Computed values

At the r²SCAN+U level, Sr3Fe2RuO9 [P4/mmm] (remark: metallic, and in good metals electrons carry most of the heat) shows a ratio of bulk to shear moduli (K/G) of 1.73, a longitudinal wave velocity of 7.07 km s⁻¹, a transverse wave speed cT of 4.04 km s⁻¹, an average elastic wave velocity vm of 4.49 km s⁻¹, a T_Debye of 584 K and a minimum phonon thermal conductivity of 1.6 W/m-K.

At the DFT (r2SCAN) level, YNbPt2Sn2 [Pmn21] shows a ratio of bulk to shear moduli (K/G) of 2.13, a longitudinal wave velocity of 4.57 km s⁻¹, a transverse wave speed cT of 2.45 km s⁻¹, an average elastic wave velocity vm of 2.74 km s⁻¹, a T_Debye of 291 K and a minimum phonon thermal conductivity of 0.67 W/m-K.

According to DFT (r2SCAN), HfZn2Al [P4/mmm] (remark: metallic, and in good metals electrons carry most of the heat) has a ratio of bulk to shear moduli (K/G) of 1.44, a longitudinal wave velocity of 5.06 km s⁻¹, a transverse wave speed cT of 3.04 km s⁻¹, an average elastic wave velocity vm of 3.36 km s⁻¹, a T_Debye of 396 K and a minimum phonon thermal conductivity of 0.97 W/m-K.

According to r²SCAN+rVV10, Ba3SrAu2 [C2/m] (remark: metallic, and in good metals electrons carry most of the heat) has a ratio of bulk to shear moduli (K/G) of 2.17, a longitudinal wave velocity of 2.02 km s⁻¹, a transverse wave speed cT of 1.08 km s⁻¹, an average elastic wave velocity vm of 1.21 km s⁻¹, a T_Debye of 100 K and a minimum phonon thermal conductivity of 0.18 W/m-K.

At the DFT (r2SCAN) level, SrGeTeO6 [P-31c] shows a ratio of bulk to shear moduli (K/G) of 1.99, a longitudinal wave velocity of 5.97 km s⁻¹, a transverse wave speed cT of 3.27 km s⁻¹, an average elastic wave velocity vm of 3.65 km s⁻¹, a T_Debye of 456 K and a minimum phonon thermal conductivity of 1.2 W/m-K.

According to DFT (r2SCAN), MgPd4Au4 [I4/mmm] (remark: metallic, and in good metals electrons carry most of the heat) has a ratio of bulk to shear moduli (K/G) of 3.31, a longitudinal wave velocity of 3.93 km s⁻¹, a transverse wave speed cT of 1.83 km s⁻¹, an average elastic wave velocity vm of 2.06 km s⁻¹, a T_Debye of 242 K and a minimum phonon thermal conductivity of 0.66 W/m-K.

At the DFT (r2SCAN) level, CaCo4Sn2Ge4 [I-42m] (remark: metallic, and in good metals electrons carry most of the heat) shows a ratio of bulk to shear moduli (K/G) of 1.75, a longitudinal wave velocity of 5.44 km s⁻¹, a transverse wave speed cT of 3.10 km s⁻¹, an average elastic wave velocity vm of 3.44 km s⁻¹, a T_Debye of 404 K and a minimum phonon thermal conductivity of 1.0 W/m-K.

According to DFT (r2SCAN), ScMnAsO [P4/nmm] has a ratio of bulk to shear moduli (K/G) of 3.39, a longitudinal wave velocity of 4.80 km s⁻¹, a transverse wave speed cT of 2.21 km s⁻¹, an average elastic wave velocity vm of 2.49 km s⁻¹, a T_Debye of 298 K and a minimum phonon thermal conductivity of 0.83 W/m-K.

According to DFT (r2SCAN), SrSbO2Te [Cmcm] has a ratio of bulk to shear moduli (K/G) of 2.60, a longitudinal wave velocity of 3.53 km s⁻¹, a transverse wave speed cT of 1.78 km s⁻¹, an average elastic wave velocity vm of 1.99 km s⁻¹, a T_Debye of 209 K and a minimum phonon thermal conductivity of 0.49 W/m-K.

According to DFT (r2SCAN), Sr2MnRh4As3 [P-4m2] (remark: metallic, and in good metals electrons carry most of the heat) has a ratio of bulk to shear moduli (K/G) of 2.57, a longitudinal wave velocity of 4.84 km s⁻¹, a transverse wave speed cT of 2.45 km s⁻¹, an average elastic wave velocity vm of 2.75 km s⁻¹, a T_Debye of 309 K and a minimum phonon thermal conductivity of 0.77 W/m-K.

According to DFT (r2SCAN), CrV2Te3Se [Cm] has a ratio of bulk to shear moduli (K/G) of 1.68, a longitudinal wave velocity of 4.19 km s⁻¹, a transverse wave speed cT of 2.41 km s⁻¹, an average elastic wave velocity vm of 2.68 km s⁻¹, a T_Debye of 279 K and a minimum phonon thermal conductivity of 0.61 W/m-K.

According to r²SCAN+rVV10, C2H6N6O2 [Cc] has a ratio of bulk to shear moduli (K/G) of 2.63, a longitudinal wave velocity of 4.56 km s⁻¹, a transverse wave speed cT of 2.29 km s⁻¹, an average elastic wave velocity vm of 2.57 km s⁻¹, a T_Debye of 373 K and a minimum phonon thermal conductivity of 1.2 W/m-K.

According to DFT (r2SCAN), Sc3Ir2Pt [P4/mmm] (remark: metallic, and in good metals electrons carry most of the heat) has a ratio of bulk to shear moduli (K/G) of 2.56, a longitudinal wave velocity of 4.70 km s⁻¹, a transverse wave speed cT of 2.38 km s⁻¹, an average elastic wave velocity vm of 2.67 km s⁻¹, a T_Debye of 309 K and a minimum phonon thermal conductivity of 0.80 W/m-K.

According to DFT (r2SCAN), SmPtF7 [P21/c] has a ratio of bulk to shear moduli (K/G) of 1.74, a longitudinal wave velocity of 3.90 km s⁻¹, a transverse wave speed cT of 2.23 km s⁻¹, an average elastic wave velocity vm of 2.48 km s⁻¹, a T_Debye of 301 K and a minimum phonon thermal conductivity of 0.78 W/m-K.

According to DFT (r2SCAN), Cr4ZnC2As [P-6m2] (remark: metallic, and in good metals electrons carry most of the heat) has a ratio of bulk to shear moduli (K/G) of 1.74, a longitudinal wave velocity of 6.05 km s⁻¹, a transverse wave speed cT of 3.45 km s⁻¹, an average elastic wave velocity vm of 3.83 km s⁻¹, a T_Debye of 498 K and a minimum phonon thermal conductivity of 1.4 W/m-K.

According to DFT (r2SCAN), Ti4Fe7Ge6 [Im-3m] (remark: metallic, and in good metals electrons carry most of the heat) has a ratio of bulk to shear moduli (K/G) of 2.08, a longitudinal wave velocity of 5.34 km s⁻¹, a transverse wave speed cT of 2.89 km s⁻¹, an average elastic wave velocity vm of 3.23 km s⁻¹, a T_Debye of 401 K and a minimum phonon thermal conductivity of 1.1 W/m-K.